First-principles data

HSE06 on r2SCAN geometries run on amorphous InGaZnO4 of low density (5.53 g/cm³), H atom (neighbours In at 1.86 Å (which has 4 O), In at 2.34 Å (5 O); nearest O at 2.83 and 2.90 Å) at interstitial H (charge -1; as H on metal; nearest metals In at 1.9 Å, In at 2.3 Å, Ga at 3.2 Å, In at 3.2 Å and In at 3.3 Å) (remark: such values missed their lab check, which had only other elements; a learned potential made the glass; usually not the lowest form at this charge) finished: ²H quadrupolar coupling constant (C_Q) = 0.049 MHz, EFG tensor asymmetry = 0.12
RPBE//r2SCAN+rVV10 run on amorphous SiO2 surface bearing 4.1 OH groups per nm², reaction O-H* + (O)2GaMe* → (O)3Ga* + CH4 (later ligand exchange; following O-H* + GaMe3 → O-GaMe2* + CH4 and then O-H* + O-GaMe2* → (O)2GaMe* + CH4; the grafted Ga is bonded to two O of the surface), lateral cell area of 1.45 nm² (remark: r2SCAN+rVV10 missed its lab check on barriers; may be largely strain; one patch of a glass that a learned potential made) finished: E_a = 2.28 eV, reverse activation barrier measured from the adsorbed final state = 1.06 eV
rev-vdW-DF2 run on CoCp(CO)2 adsorbed on Si-terminated CoSi2(111) (remark: this method missed its lab check) finished: adsorbate binding energy (negative = attractive) = -1.32 eV, formation energy ΔE_f with respect to solid cobalt and gaseous CH4, H2O and H2 = 8.43 eV
scalar-relativistic PBE0 run on free pair of neutral nickel and rubidium atoms, lowest state found, E(AB) − E(A) − E(B) (remark: not checked against measurements) finished: interaction potential at an internuclear distance of 1.2 Å = 40.32 eV, interaction potential at an internuclear distance of 1.3 Å = 24.95 eV, interaction potential at an internuclear distance of 1.4 Å = 15.25 eV, interaction potential at an internuclear distance of 1.5 Å = 9.171 eV, interaction potential at an internuclear distance of 1.6 Å = 5.429 eV, interaction potential at an internuclear distance of 1.8 Å = 1.856 eV
r2SCAN on PBEsol geometries run on TaN in Fm-3m, randomly placed Al atoms on Ta sites, 5.8 per 100 lattice sites, or 12% of the Ta sites (remark: the perfect host distorts too) finished: electronic density of states at the Fermi energy, N(E_F) = 0.28 states/(eV atom)
r2SCAN + T-matrix and Boltzmann transport run on α-alumina, interstitial Li (Li_i), charge state +1, free-carrier scattering neglected, defect concentration 1 × 10²⁰ cm⁻³, directionally averaged (remark: this method missed its lab check on dopants that give free carriers; the defect's scattering is probably a little low) finished: lattice contribution to the thermal conductivity at 200 K = 68.2 W/(m K), lattice contribution to the thermal conductivity at 400 K = 25.4 W/(m K), lattice contribution to the thermal conductivity at 600 K = 16.4 W/(m K)
r2SCAN run on Sn in I41/amd, slip by [001] on (010) finished: magnitude of the slip displacement vector = 3.188 Å
r2SCAN run on 4H-silicon carbide, pair made of B substituting for Si and a vacant C site (BSi–VC), 4H polytype, charge +1, on the C site with 4 Si at 1.88 to 1.90 Å and the Si site with 4 C at 1.89 to 1.90 Å, atom: B with 3 C at 1.64 Å, part of the defect (remark: the vacancy's electrons may be shared out unevenly) finished: B Bader charge q (ground state) = 1.79 e